ThTl<sub>2</sub>Br<sub>4</sub>Cl<sub>2</sub> (#12)
functional: r2SCAN+rVV10
energy separation ΔE to the next valence band: 0.09 eV

Sn<sub>2</sub>Na<sub>2</sub>CsCl<sub>7</sub> (#44)
functional: r2SCAN+rVV10
energy separation ΔE to the next valence band: 0.43 eV

Cs2PdAs2 (Cmcm)
functional: r2SCAN+rVV10
energy separation ΔE to the next valence band: 0.00 eV

KYGeS3 (P21/m)
functional: r2SCAN+rVV10
energy separation ΔE to the next valence band: 0.73 eV

ScWN3 (P21/m)
functional: r²SCAN
energy separation ΔE to the next valence band: 0.32 eV

Rb2RhAgH6 (P-3m1)
functional: r²SCAN
energy separation ΔE to the next valence band: 0.00 eV

Al<sub>2</sub>NdLaO<sub>6</sub> (#44)
functional: r²SCAN
energy separation ΔE to the next valence band: 0.02 eV

Ba4MgSi2N6 (Fddd)
functional: r²SCAN
energy separation ΔE to the next valence band: 0.00 eV